DFT results

Task: estimate the HSE result for rhombohedral AcH$_{6}$Rh (space group R$\bar{3}$m, no. 166) (biaxial ε$_{∥}$ = -2%, (0001) plane).
Answer: theoretical band gap 3.10 eV

Task: estimate the LDA result for ZnCdO2 (space group P4/mmm).
Answer: N(E) within ~0.2 eV of E$_{F}$ 0.122 states/eV per atom

Task: estimate the HSE result for tetragonal Mo$_{5}$Nb$_{2}$Ta (space group I4/mmm, no. 139) (remark: doubtful: it includes the strain energy of another functional's geometry).
Answer: E$_{f}$ -0.14 eV per atom

Q: What does r²SCAN give for trigonal CuF$_{6}$MgNa (space group P312, no. 149) (remark: without LO-TO splitting)?
A: The top zone-centre optical mode is 496 cm⁻¹.

Q: What does LDA give for NiCuIn (space group Imma) (remark: doubtful: it includes the strain energy of another functional's geometry)?
A: The E$_{f}$ is 0.15 eV per atom.

Task: estimate the r²SCAN result for orthorhombic Au$_{6}$In$_{3}$Nb$_{2}$Ta (space group Cmmm, no. 65).
Answer: N(E) within ~0.4 eV of E$_{F}$ 0.417 states/eV per atom

Task: estimate the r2SCANh result for Rb2ZnO2 (space group Ibam).
Answer: theoretical E$_{g}$ (direct) 3.451 eV

Q: What does PET-MAD-S 1.6 (machine-learned potential) give for tetragonal Ga$_{2}$InN$_{4}$Sc (space group I$\bar{4}$, no. 82)?
A: The cell volume per atom is 13.1 Å3/atom.

Task: estimate the PET-OMAD-S (machine-learned potential) result for Sr2AuAg (space group P4/mmm).
Answer: E$_{f}$ -0.45 eV per atom

Task: estimate the HSE result for hexagonal Se$_{2}$SnTa (space group P$\bar{6}$m2, no. 187).
Answer: theoretical band gap 0.00 eV

Task: estimate the optB88-vdW result for triclinic AgCdKSSe (space group P$\bar{1}$, no. 2).
Answer: cell volume per atom 26.7 Å3/atom

Task: estimate the GGA-PBEsol result for trigonal AsGa$_{6}$Sb$_{5}$ (space group P3m1, no. 156).
Answer: single-crystal elastic constant C44 28.28 GPa, Poisson's ratio (Voigt–Reuss–Hill average) 0.255, empirically estimated Vickers hardness 4.736 GPa, longitudinal acoustic velocity (polycrystalline average) 4.150 km s⁻¹, v$_{t}$ (polycrystal) 2.381 km s⁻¹ and θ$_{D}$ from the mean sound velocity 260.6 K